Computed values

AgCuCdSiTe4 in I-4, #82 / strained cells' levels (r2SCAN, without spin-orbit coupling) / conduction-band deformation potential: 5.9 eV
KAlTe2 in I4/mcm, #140 / strained cells' levels (r2SCAN, without spin-orbit coupling) / conduction-band deformation potential: 0.8 eV
ordered Mg0.5Zn0.5S in P-4m2, #115 / strained cells' levels (r2SCAN, without spin-orbit coupling) / conduction-band deformation potential: 4.4 eV
Mg5SeS4 in R-3m, temperature: 900, bands: hse06, carriers: electrons, doping: 19 / strained cells' levels (r2SCAN, without spin-orbit coupling) / conduction-band deformation potential: 1.2 eV